First-principles data

Compound; System; Theory; Remark; Result
a Ge dangling bond (backed by three O) with added F near the interface of GeO2 on Ge(111); 5.9 Å into the amorphous GeO2 from interface 2; HSE06 hybrid DFT; "one site in one model; the site was built around H, so may be tight; a lower structure may be missing; not checked against measurements"; "fluorine binding energy (positive when bound, relative to the free atom) for a charge-conserving reaction at q = 0 5.20 eV; energy gained on binding a free fluorine atom when the Fermi level lies at the conduction band minimum of germanium 5.04 eV"
near-interface F-decorated C_Si defect in the polar-face SiO2/4H-SiC stack; 5.8 Å from the SiO2/4H-SiC(0001) Si-face interface (interface 1), on the 4H-SiC side; HSE06 hybrid DFT; "one site in one model; includes a wider rearrangement of the stack; not checked against measurements"; binding energy of F relative to the gas-phase atom (Fermi energy at the valence-band maximum of 4H-SiC, positive if favourable) 2.94 eV
nitrogen vacancy with added fluorine near the interface of pseudomorphic Al0.25Ga0.75N on GaN(0001); 1.0 Å into the Al0.25Ga0.75N from interface 1, the Ga face, (0001), of GaN against Al0.25Ga0.75N; HSE06 hybrid DFT; "one site in one model; not checked against measurements"; "fluorine binding energy (positive when bound, relative to the free atom) for a charge-conserving reaction at q = +2 6.19 eV; fluorine binding energy (positive when bound, relative to the free atom) for a charge-conserving reaction at q = +1 3.66 eV; fluorine binding energy (positive when bound, relative to the free atom) for a charge-conserving reaction at q = 0 4.27 eV; energy gain upon attaching an isolated fluorine atom with the electron chemical potential at the VBM of GaN 5.68 eV; binding energy relative to an isolated F atom with the Fermi level at midgap of GaN (positive = bound) 5.01 eV; energy cost of removing the bound F as a free atom with EF at the conduction band edge of GaN 4.26 eV"
O dangling bond (backed by one Si) with added F near the interface of SiO2 on Si(001) (model 2); 3.8 Å into the a-SiO2 from interface 2; HISS; "one site in one model; its depth differs with its charge; the site was built around H, so may be tight; a lower structure may be missing; the passivant doesn't stay bonded at the defect; the defect moves or rebonds away from this site; not checked against measurements"; "fluorine binding energy (positive when bound, relative to the free atom) for a charge-conserving reaction at q = -1 2.71 eV; E_bind (isolated F atom reference, EF = E_VBM(Si), > 0 if bound) 2.71 eV; binding energy referenced to a single F atom in vacuum (Fermi level midway between the Si VBM and CBM, positive for exothermic binding) 2.71 eV; energy gained on binding a free fluorine atom when the Fermi level lies at the conduction band minimum of silicon 2.71 eV"
regular Si-Si bond + F, near the SiO2/Si0.5Ge0.5(001) interface (Si0.5Ge0.5 strained to Si); 1.6 angstroms inside the Si0.5Ge0.5 from interface 1; HISS; "one site in one model; its depth differs with its charge; not checked against measurements"; energy cost of removing the bound F as a free atom with EF at the conduction band edge of Si0.5Ge0.5 4.04 eV
V_O–F complex near the a-ZrO2/a-Al2O3 interface; 0.1 Å into the a-Al2O3 from interface 1; HSE06 hybrid DFT; "one site in one model; a nearby site is lower; a lower state of another sort isn't counted; not checked against measurements"; fluorine binding energy (positive when bound, relative to the free atom) for a charge-conserving reaction at q = 0 6.42 eV
a Ga dangling bond (backed by three N) with added F near the interface of Si3N4 on the polar faces of GaN; 0.6 Å into the GaN from interface 1, the Ga face, (0001), of GaN against Si3N4; HISS; "one site in one model; the defect moves or rebonds away from this site; the site was built around H, so may be tight; a lower structure may be missing; the passivant also bonds to other atoms; not checked against measurements"; energy cost of removing the bound F as a free atom with EF at the conduction band edge of GaN 4.94 eV